Within PET-OMat-S (machine-learned potential), Cs2NaTaTe2Se2 in C2, monoclinic is found to have a transverse speed of sound in a polycrystal of 0.889 km/s and an elastic Debye temperature of 86.11 K.

Within PBEsol, ordered LiNbSe1.5S0.5 in P3m1, trigonal is found to have a lowest optical phonon at the zone centre (negative if imaginary) of 49.77 cm⁻¹.

V2W in P-3m1 was studied in TM, where its density of states within about 0.2 eV of the Fermi level equals 1.265 states/eV per atom and its mean Fermi velocity equals 3.261 10⁵ m/s.

ordered Ba0.5Ca0.5S in R-3m, rhombohedral was studied in AFQMC, where its cohesive energy equals 4.849 eV/atom.

Within GFN1-xTB (tight binding), B4AlP3As2 in R3m, rhombohedral is found to have a volume of 14 Å³/atom.

Within PBEsol, SrHgIn2Ge in I4mm, tetragonal (biaxially strained by -1.6% in the (110) plane) is found to have a strain normal to the (110) plane of 1.944 %.

Within PBEsol, BaAs3 in C2/m, monoclinic (+1.6% (001) biaxial strain, out-of-plane dimension fixed) is found to have a density of states within about 0.2 eV of the Fermi level of 0.111 states/eV per atom, an energy relative to the unstrained cell of 4.009 meV/atom and a mean in-plane stress, positive in tension of 1.485 GPa.

magnesium boronitride in P4/mmm, tetragonal (uniaxial [001] strain of +2.4%, laterally clamped) was studied in MS0, where its calculated band gap equals 0.9 eV.

Within HSE06, AlRhF6 in R-3, rhombohedral ([1-100] axis strained uniaxially by +1.5%) is found to have a calculated band gap of 4.3 eV.

Within r2SCAN, ZnSnPAs in I212121 is found to have a density of 5.037 g/cm³, a mean distance to the nearest neighbour of 2.443 Å, a lattice constant a of 5.740 Å, a lattice constant b of 5.764 Å, a lattice constant c of 11.56 Å and a mean distance from the Zn site to its 4 nearest neighbours of 2.423 Å.

Within PBEsol, yttrium oxyselenide in P-3m1, trigonal ([11-20] axis strained uniaxially by -3%) is found to have an energy relative to the unstrained cell of 7.716 meV/atom and a uniaxial stress, positive in tension of -4.843 GPa.

Within PBEsol, ZrMoGe2Sb2 in P4mm, tetragonal is found to have a resistivity at 300 K of 63 μΩ cm.